DFT results

| crystal | space group | theory | result |
|---|---|---|---|
| SrMgGa2Si | Imm2 | r²SCAN | energy of formation -0.4 eV/atom |
| NiPd intermetallic | R3̄m | r²SCAN | quadrupole coupling size (Pd) 62.9 MHz; highest NQR line (Pd) 18.9 MHz |
| TlS₂O₆F₂ | P3̄ | r²SCAN+rVV10 shifted to the HSE06 gap | calculated onset above band gap 0.03 eV; onset of direct absorption at 10 per μm 2.77 eV; direct absorption at 589 nm 0.00 per μm; efficiency of an ideal solar cell 0.5 μm thick by direct absorption 6.8 % |
| CaRh₂IrC (calcium rhodium iridium carbide) | P4/mmm | r²SCAN | resistivity times mean free path along worst axis 11.3 ×10⁻¹⁶ Ω m²; spin polarisation of current -9 % |